Calculations on pentakis(dimethylamido)tantalum adsorbed on a full inhibitor layer of acetic acid (bound by AcOH + OH* → C2H3O2* + H2O; 0.7 per nm²) on SiOCH, modeled as methylated amorphous SiO2 with 2.8 Si-CH3 and 1.4 OH per nm² (in-plane cell area 1.45 nm², pressure of the gas 10 Pa) with transition-state theory on ωB97M-V//r2SCAN+rVV10 (remark: not checked against measurements; one patch of a glass that a learned potential made; the slab may have a lower form; with estimated vibrations) yield a log10 θ_mol,eq (fractional, non-reactive) at 250 °C of -9.5.
With ωB97M-V without VV10//ωB97X-D3(BJ), we obtain for gaseous Zr(NH2)4 (name: tetraamidozirconium) (remark: not checked against measurements) an orientationally averaged static electronic polarizability of 12.3 Å^3.
With r2SCAN+rVV10, we obtain for tetragonal (P42/nmc) ZrO2 with Al on 12.5% of the cation sites and compensating vacancies on 3.12% of the O sites, with the dopants filling adjacent cation planes in turn, normal to the polar phase's a axis (Zr28Al4O62 supercell, zero stress) (remark: not checked against measurements) a min(apc, bpc, cpc) of 5.049 Å, a median of the three pseudocubic lattice parameters of 5.070 Å and a maximum pseudocubic lattice parameter of 5.171 Å.
With LAK on r2SCAN geometries, we obtain for an O atom (bonded to 1 Ga and 2 Zn; 2.64 Å from the defect) at an O vacancy holding one H (charge -1; as H on metal; the missing O was bonded to 2 In and 2 Zn; nearest metals In at 1.7 Å, Zn at 1.9 Å, Zn at 2.0 Å, Zn at 2.6 Å and Zn at 3.3 Å) in amorphous In-Ga-Zn-O (In:Ga:Zn = 1:1:2) (remark: such values missed their lab check; a learned potential made the glass; it may ionize in a larger cell; metals trap two of the electrons, and in HSE06 such forms are almost never as stable as charge +1; includes a lasting rearrangement of the glass) a C_Q (e²qQ/h) of ¹⁷O of -4.24 MHz.
Calculations on a Ti vacancy in a stack of monoclinic HfO2(001) between Ti3AlC(001) electrodes (4.1 Å inside the electrode from interface 1, at a site bonded to 4 Al + 2 C, 7.5×10¹³ per cm²) with r2SCAN (remark: one site in one model) yield a separation of the closest C–Al pair of neighbours across the vacancy of 3.47 Å.
With r2SCAN, we obtain for a self-supporting film (orientation (10-10), thickness 0.7 nm) of Ru (P63/mmc) (film of 6 atomic layers, two Ru-terminated surfaces cut 0.78 Å above the underlying layer, conduction along [1-210] at 300 K, site-projected using atomic spheres) (remark: magnetic here, unlike the bulk, perhaps spuriously; functionals differ widely on its moments) a proportion of the total ballistic conductance G_bal in atomic plane 1, counting from the top of 19.8 %, a proportion of the total ballistic conductance G_bal in atomic plane 2, counting from the top of 15.8 % and a proportion of the total ballistic conductance G_bal in atomic plane 3, counting from the top of 14.4 %.
With rev-vdW-DF2, we obtain for the reaction NH3* → NH2* + H* on Al-terminated RuAl(100) (remark: this method missed its lab check) an intrinsic activation energy of the surface step, from the adsorbed reactant of 1.01 eV and a transition-state level on the energy profile, with the gas-phase reactant as zero of 0.10 eV.
Calculations on a Ga atom (bonded to 4 O; 3.84 Å from the defect) at an O vacancy holding one H (charge -1; as H on metal; the missing O was bonded to 2 In and 1 Ga; nearest metals Ga at 1.8 Å, In at 2.2 Å, In at 2.5 Å, Ga at 3.2 Å and In at 3.5 Å) in InGaZnO4 (amorphous, low density, 5.24 g/cm³) with HSE06 on r2SCAN geometries (remark: such values missed their lab check; a learned potential made the glass; metals trap two of the electrons, and in HSE06 such forms are almost never as stable as charge +1; includes a lasting rearrangement of the glass) yield a ⁷¹Ga quadrupole coupling C_Q (eQV_zz/h) of -27.0 MHz.
With RPBE, we obtain for In at an Co lattice site, (0001)⟨11-20⟩ edge dislocation, in Co (P63/mmc) (Burgers vector b = 1/3⟨11-20⟩, dislocation line ∥ ⟨1-100⟩, glide plane (0001), defect spacing along the line 8.7 Å) a nearest-neighbor distance of In at the dislocation core of 2.57 Å, a q_Löwdin(In) at the dislocation core of -1.12 e, a Hirshfeld moment on the In atom at the dislocation core of 0.10 μB, a separation between the most favourable binding site and the centre of the dislocation core of 3.1 Å and an excess Voronoi volume of its most stable site in the clean dislocation core of 6.3 %.
Calculations on an isolated Cu⁰–Sb⁰ atom pair (lowest-energy spin-unrestricted solution found) with scalar-relativistic r2SCAN (remark: spin-contaminated, so the true ground state's may differ) yield a twice the total spin projection (2S_z) at 0.35 Å of 0.00.
Calculations on the reaction Si-H* + Ti(NMe2)4 → Si-Ti(NMe2)3* + HNMe2 (ligand exchange on a hydrogen-ended surface) on H-covered Si(100)-(2×1) at 1 ML (one H per dimer atom) (surface supercell of 1.18 nm²) with transition-state theory on ωB97M-V//r2SCAN+rVV10 (remark: not checked against measurements; a lower path may exist) yield a log10 k (s⁻¹) for barrier crossing from the adsorbed state, 100 °C of 1.7, a log10 k (s⁻¹) for barrier crossing from the adsorbed state, 200 °C of 4.0, a log10 k (s⁻¹) for barrier crossing from the adsorbed state, 300 °C of 5.6 and a log10 k (s⁻¹) for barrier crossing from the adsorbed state, 400 °C of 6.7.
Calculations on the gas-phase dissociative ionization e⁻ + SiBr(NMe2) → Si(NMe2)⁺ + Br + 2 e⁻ with r2SCAN-D4//ωB97X-D3(BJ) (remark: not checked against measurements) yield a thermochemical threshold Eth(0 K) of 10.38 eV.
With r2SCAN-D4//ωB97X-D3(BJ), we obtain for the fragmentation of gaseous ZrCl3(NH2) into ZrCl3 and NH2⁻ upon electron capture (remark: not checked against measurements) a thermochemical threshold Eth(0 K) of 3.59 eV.
With r2SCAN on HSE06 geometries, we obtain for a nearest-neighbor V_Ge–H_i pair in tetragonal GeO2 (charge -2, spin 1/2, about Cs symmetry, nucleus: O with 2 Ge at 1.91 to 1.92 Å, with the most spin) (remark: in a test radical the isotropic part was over 25% off the all-electron value) an isotropic hyperfine parameter a for ¹⁷O of -93.8 MHz and a ¹⁷O dipolar hyperfine coupling T (A∥ = a_iso + 2T) of -117 MHz.
With r2SCAN-D4//ωB97X-D3(BJ), we obtain for the electron-induced heterolytic cleavage ReCl4 → ReCl3⁺ + Cl⁻ in the gas phase (remark: not checked against measurements) a thermochemical threshold Eth(0 K) of 7.94 eV.
Calculations on CH3O(ads) → HCHO(ads) + H(ads) on the Ir(211) surface with r2SCAN+rVV10//rev-vdW-DF2 (remark: the same calculation in rev-vdW-DF2 missed its lab check) yield an intrinsic activation energy of the surface step, from the adsorbed reactant of 0.40 eV.
With HSE06 ΔSCF, we obtain for a Si atom (bonded to 2 O at 1.62 to 1.64 Å and 2 Si at 2.32 to 2.36 Å; 0.2 Å into the amorphous SiO2 from the interface) in a stack of SiO2 on relaxed Si0.75Ge0.25(001) (remark: atoms' shifts narrowly missed their lab check; one small model of the interface; the alloy is an ordered stand-in; the frozen core made Si's shifts 12% too large in test molecules; includes this model's interface dipole) a Si 2p chemical shift from the average binding energy in the bulk-like region of the Si0.75Ge0.25 of 1.62 eV.
With PBE0-D3(BJ)/SMD//B3LYP-D4, we obtain for the SiF-NH + HF/H3O⁺ reaction (aq, Si–N cleavage, corner site of the Si4(NH)6 cage model of silicon nitride, other corners bearing H) (microsolvated by 3 additional H2O, c(preassociated etchant) = 1 mol/L, associative path) (remark: this method missed its lab check) a ΔG of the reactant complex vs. separated reactants (25 °C) of -20.4 kJ mol⁻¹, a first transition-state Gibbs energy referenced to infinitely separated reactants (silicon–fluorine bond formation and 2 hydrogen transfers, 25 °C) of -4.5 kJ mol⁻¹, a Gibbs free energy of the intermediate (adduct) relative to the separated reactants at 25 °C of -81.5 kJ mol⁻¹ and a relative Gibbs energy of the post-reaction complex (25 °C, separated reactants as zero) of -156.0 kJ mol⁻¹.
Calculations on the point defect Li_Rh in Rh (Fm-3m) with r2SCAN yield a ΔV_rel, 216-site supercell of -2.0 Å^3, a distance from the point-defect atom to the closest rhodium atom of 2.68 Å and a Bader charge on the Li point-defect atom of 0.85 e.
With transition-state theory on HSE06-D3(BJ)//r2SCAN+rVV10, we obtain for RuO4 adsorbed on AlN(0001), with NH2 on three in four of the top Al atoms and NH3 on the rest (1.00 nm² cell, gas at 10 Pa) (remark: not checked against measurements; the polar slab has an unscreened field) a log10 θ_mol,eq (fractional, non-reactive) at 250 °C of -7.8.
With HISS, we obtain for an N dangling bond with three Ga back bonds close to the interface of Al2O3 on (0001) Al0.25Ga0.75N (1.0 Å into the Al0.25Ga0.75N from interface 2, the N face, (000-1), of Al0.25Ga0.75N against Al2O3, total charge 0, reaction: N-H + H′2 → N-H′ + HH′) (remark: one path at one site in one model; not checked against measurements) a total-energy change from initial to final state of 0.00 eV.
With RPBE//r2SCAN+rVV10, we obtain for the etch step *ReF5 + *F → ReF6(g) (the Re is an adatom, and takes F from the terrace) on Re(0001) + 8.6 F nm⁻² (terrace) (cell area 1.05 nm²) (remark: not checked against measurements) a ΔEr for forming the adsorbed products, before they desorb of 1.36 eV and an energy of reaction forming the adsorbed product, lowest-energy structure found of 1.47 eV.
Calculations on the MgO(211) surface (Fm-3m) (topmost surface Mg atom, 15.4 Å slab after relaxation in the (1×1) cell, cleaved across a 0.86 Å interplanar gap, each face terminated by Mg and O) with r2SCAN yield an outward displacement from the ideal bulk position of 0.35 Å, an in-plane displacement from the bulk position of 1.87 Å, a net Bader charge of 1.59 e and a minimum Mg-O distance of 1.876 Å.
Calculations on the reaction Cu(cod)* + O* → Cu(cyclo[CH2CH2CHCHCH2CHCHCH])* + OH* on Cu(111) (cod: 1,5-cyclooctadiene) with r2SCAN+rVV10//rev-vdW-DF2 (remark: this method puts whole depositions too far uphill) yield a reaction energy E_rxn, non-interacting separate adsorbates of 0.27 eV.
Calculations on the etch step *MoF4 + *F → MoF5(g) (the Mo is an adatom, and takes F from the terrace) on Mo(110) + 8.0 F nm⁻² (terrace) (cell area 1.12 nm²) with RPBE//r2SCAN+rVV10 (remark: not checked against measurements) yield an energy of reaction forming the adsorbed product, lowest-energy structure found of -0.05 eV.
With ωB97M-V/SMD//B3LYP-D4, we obtain for the second transition state in the aqueous cleavage of the Si-O bond of SiF3-OB(OH)3⁻ (a cluster model of borosilicate glass) by H3PO4 (3 further explicit waters, etchant at 1 mol/L, associative path; at this point: H transfer) a Si–O(leaving group) Wiberg bond index of 0.55, an IAO-derived charge of the silicon center of 2.02 e and an IAO partial charge of the leaving oxygen atom of -0.83 e.
Calculations on an O atom (bonded to 3 Ga and 1 Zn; 3.55 Å from the defect) at interstitial H (charge +1; as a hydroxyl; nearest metals Ga at 2.3 Å, Zn at 2.4 Å, Ga at 2.8 Å, In at 3.1 Å and Zn at 3.2 Å) in amorphous In-Ga-Zn-O (In:Ga:Zn = 4:2:3) with r2SCAN (remark: not checked against measurements; a learned potential made the glass; without the cell's charged background, about 0.2 eV higher per unit of positive charge; with the core hole its sign may differ) yield an initial-state O 1s core-level shift (CLS) from the mean O binding energy in the defect-free film of 0.63 eV and an O 1s binding energy shift in the initial-state approximation, relative to the same atom without the defect of 0.41 eV.
With HSE06 on r2SCAN geometries, we obtain for an O atom (neighbours In at 2.07 Å (which has 5 O), In at 2.09 Å (5 O), In at 2.24 Å (5 O); 3.09 Å from the defect) at an O vacancy holding two H (charge +1; as H2; the missing O was bonded to 2 In, 1 Ga and 1 Zn; nearest metals Zn at 2.3 Å, In at 2.3 Å, In at 2.5 Å, Ga at 2.5 Å and In at 3.3 Å) in amorphous In-Ga-Zn-O (In:Ga:Zn = 1:2:1) (remark: not checked against measurements; a learned potential made the glass; this form is never the stable one in HSE06) an isotropic component of the ¹⁷O hyperfine tensor of -19.3 MHz, a smallest-magnitude principal component of the oxygen-17 hyperfine interaction of -11.3 MHz, a principal value of A(¹⁷O) with the second-largest magnitude of -11.6 MHz and a ¹⁷O hyperfine principal value (largest in magnitude) of -35.1 MHz.
Calculations on the initial uptake of pentakis(dimethylamido)tantalum after the inhibitor acetic acid (100 Pa; a full layer wherever it stays) on clean ruthenium (0001) versus OH-terminated amorphous SiO2 (4.1 OH/nm²) (under 10 Pa of precursor) with transition-state theory on rev-vdW-DF2//r2SCAN+rVV10 (no better than guessing on published processes) (remark: this method missed its lab check on sticking probabilities; first steps on ideal surfaces, not a film's selectivity; one patch of a glass that a learned potential made; the slab has a lower form; this approach missed its lab check on selectivity; uptake on Ru(0001) is rough) yield a log10 of the Ru(0001)/SiO2 uptake rate ratio at 150 °C of -40.7.
Calculations on the point defect Si_i in N5Ta3 (Cmcm) (atoms exchanged with reservoirs of the pure elements) with HSE06 (remark: a lower state may be missing; not checked against measurements) yield a defect formation energy E^f for a mid-gap Fermi level of -1.90 eV, a favoured charge state with the Fermi energy at the middle of the band gap of 4 e and a formation energy at the VBM for charge state +4 of -6.44 eV.
With rev-vdW-DF2 with HSE06 band edges, we obtain for the point defect Si_i in O6Pb2TiZr (R3m) (atoms exchanged with reservoirs of the pure elements) (remark: a lower state may be missing; not checked against measurements) a defect formation energy E^f for a mid-gap Fermi level of -0.98 eV and a favoured charge state with the Fermi energy at the middle of the band gap of 4 e.
With r2SCAN+rVV10 on r2SCAN geometries, we obtain for an interstitial In atom in a-SiC:H with 42% H (in the 0 charge state, mean over the most stable site of each cell) (remark: not checked against measurements; the glass is a bond-switching model) an E_sol (ref. bulk In) of 1.87 eV and an insertion energy relative to an isolated In atom of -0.77 eV.